{"compound": "Hf2TaS4Se2", "space_group": "P-3m1", "system": "Bi_S defect (site 2 of 2), 1 in every 16 substituted", "method": "r²SCAN+D3(BJ)", "density of states within about 0.4 eV of the Fermi energy [states/eV per atom]": 0.292}
{"compound": "MgZr3N", "space_group": "Cmcm", "method": "PBEsol", "density of states within about 0.4 eV of the Fermi energy [states/eV per atom]": 0.660}
{"compound": "WCr2PtN", "space_group": "P4/mmm", "system": "Va_Cr^{0} defect, 40-atom host supercell", "method": "PBEsol", "remark": "doubtful", "total magnetization of the cell [Bohr magnetons]": 1.401}
{"compound": "MnFe3Zn2Al2", "space_group": "Fmmm", "method": "r2SCAN", "density of states within about 0.4 eV of the Fermi energy [states/eV per atom]": 0.463, "spin polarization near the Fermi level [%]": -32.84, "isotropic shear modulus μ (Hill approximation) [GPa]": 61.63, "Hill-averaged Young's modulus [GPa]": 159.1, "highest spin moment of any atom [Bohr magnetons]": 3.328, "energy of mixing ΔE_mix (reference states: Fe2ZnAl and Mn2ZnAl, both in space group P4/mmm) [meV/atom]": -9.568}